DFT results

Crystal & System & Functional & Remark & Result \\
\hline
amorphous ZrO2 on amorphous SiO2 & O vacancy (charge 0; 3.1 Å into the amorphous SiO2 from the interface; nearest its centre are Si at 1.4 Å, Si at 1.4 Å and O at 2.2 Å) in a stack & PBEsol on HSE06 geometries & atoms' shifts narrowly missed their lab check; one small model of the interface & initial-state contribution to the defect-induced Si 2p binding-energy shift ΔE$_B$ of an individual atom 1.4 Å from the defect center (algebraically lower of 2 distinct shifts at that distance) -0.10 eV; initial-state Si 2p core-level shift (CLS) in binding energy due to the defect for a single atom at 1.4 Å from its centre (higher in value of 2 inequivalent sites there) 0.04 eV; initial-state O 1s BE with the defect minus that without it, for one atom 2.2 Å from the defect center 0.20 eV; initial-state O 1s BE with the defect minus that without it, for one atom 2.5 Å from the defect center 0.00 eV; initial-state contribution to the defect-induced O 1s binding-energy shift ΔE$_B$ of an individual atom 2.6 Å from the defect center (algebraically lower of 2 distinct shifts at that distance) -0.05 eV; average initial-state O 1s BE shift due to the defect for the 2 atoms in the higher-valued of 2 groups 2.6 Å from its center 0.08 eV \\
CuBr(110) slab & reaction Cu* + Br* + pyridine(g) → Cu vacancy + CuBr(py)(g) (py = pyridine) at a top Cu atom (originally bonded to 3 Br), in-plane supercell area: 1.78 nm2 & RPBE//r2SCAN+rVV10 & not checked against measurements; the whole slab distorted, so it may not be the real surface & energy change of the overall reaction per etched atom -0.18 eV \\
reaction CoCp(CO)2* → Co(CO)2* + (Cp)* on Co/Si-terminated CoSi(100) precovered with 5.1 I per nm² & periodic surface cell of 1.56 square nanometres & harmonic transition-state theory on r2SCAN+rVV10//rev-vdW-DF2 & the same calculation in rev-vdW-DF2 missed its lab check on clean surfaces' barriers; DFT didn't follow the whole path; the slab's lower magnetic state isn't used; may be too fast, as any rise to the separated fragments isn't counted & log10(k$_f$/s⁻¹) at 200 °C -3.6; log10(k$_f$/s⁻¹) at 300 °C -0.7; log10(k$_f$/s⁻¹) at 400 °C 1.4; base-10 logarithm of the reaction probability per incident gas molecule at 300 °C, if not blocked by the layer -14.8 \\
InGaZnO$_4$ (amorphous) & O atom (bonded to 1 In, 1 Ga and 2 Zn; 3.46 Å from the defect) at an O vacancy holding one H (charge -1; as H on metal; the missing O was bonded to 2 In and 1 Zn; nearest metals In at 1.8 Å, In at 1.9 Å, Zn at 2.2 Å, Ga at 2.8 Å and Ga at 3.0 Å) & r²SCAN & not checked against measurements; a learned potential made the glass; the structure isn't a minimum in HSE06; it may ionize in a larger cell; metals trap two of the electrons, and in HSE06 such forms are almost never as stable as charge +1; without the cell's charged background, about 0.2 eV higher per unit of positive charge; with the core hole its sign may differ & O 1s binding energy shift in the initial-state approximation, relative to the O mean in the pristine film -0.30 eV; defect-induced initial-state shift in the O 1s binding energy of the same atom -0.25 eV \\
bilayer MgI$_2$ (parallel, AbC BcA stacking) & atomic planes listed from the bottom, A/B/C for anions and a/b/c for cations & HSE06 on r2SCAN+rVV10 geometries & not checked against measurements & calculated bandgap 4.4 eV \\
aluminium nitride & aluminum-site scandium next to aluminum-site yttrium, charge -1, spin 1/2, about C1 symmetry, nucleus: Al with 4 N at 1.86 to 1.93 Å, 3.04 Å from the atom with the most spin & HSE06 & - & ²⁷Al C$_Q$ -4.04 MHz; EFG asymmetry parameter η 0.63; site spin magnetisation (Voronoi-cell integration) 0.112 electrons; s-projected spin magnetization within the atom's PAW sphere 0.001 electrons; p-orbital spin population in the atom's PAW sphere 0.013 electrons; d contribution to the site's PAW-sphere spin magnetisation 0.011 electrons \\
HCOOH(ads) → CHOH(ads) + O(ads) on Me-amd-precovered (2.5 nm⁻²) Ir(111) & 1.61 nm² cell, Me-amd: N,N'-dimethylacetamidinate & harmonic transition-state theory on optB88-vdW//rev-vdW-DF2 & the same calculation in rev-vdW-DF2 missed its lab check on clean surfaces' barriers; any barrier to entering the layer is left out & base-10 logarithm of the reaction probability per incident gas molecule at 300 °C, if not blocked by the layer -5.4 \\
SiFCH$_3$(a) → CH$_3$(a) + SiF(a) on the platinum (111) surface & - & RPBE//rev-vdW-DF2 & not checked against measurements & reaction energy with each species adsorbed separately -0.09 eV \\